Computed values

Calculations on trigonal Ba6Mg6As5PH6 (P31m) with mBEEF yield an energy of formation of -0.9 eV/atom.